In3Zn [Pm-3m] by TM => energy of formation 0.09 eV/atom
ZrWPtS6 (zirconium tungsten platinum sulfide) [P3m1, no. 156] by r2SCAN+rVV10 => energy of formation -0.96 eV/atom
Al3Br2Hg3IS3 [P31m, no. 157] by optB88-vdW => energy of formation -0.98 eV/atom
intermetallic MgYPdAg [F-43m, no. 216] by r2SCAN => energy of formation -0.54 eV/atom
NaSnSb (sodium tin antimonide) [R3m, no. 160] by PBEsol => energy of formation -0.23 eV/atom
C3Si2Ta [P3m1, no. 156] by HSE06 => energy of formation -0.03 eV/atom
GaInAsSb [P3m1] by HSE06 (remark: doubtful: it includes the strain energy of another functional's geometry) => energy of formation -0.29 eV/atom
Cd3S6Se2Zn5 [P3m1, no. 156] by PBEsol => energy of formation -0.69 eV/atom
BaIInO6 [P312, no. 149] by r2SCAN+D3(BJ)-ATM => energy of formation -1.60 eV/atom
LuSc2Co3C6 (lutetium scandium cobalt carbide) [C2, no. 5] by PBEsol => energy of formation -0.41 eV/atom
CHf2P [P6_3/mmc, no. 194] by LAK => energy of formation -1.19 eV/atom
intermetallic Sc3MnIn2 [P4/mmm, no. 123] by PBEsol => energy of formation -0.33 eV/atom